{"compound": "one Fe adatom at the triangular-microfaceted B step of the Ag(111) surface", "method": "r²SCAN+rVV10", "distance to the nearest Ag atom at the step's foot [Å]": 2.56, "Bader charge at the foot of the step [e]": 0.41, "magnitude of the Hirshfeld spin moment at the step's foot [μ_B]": 3.37}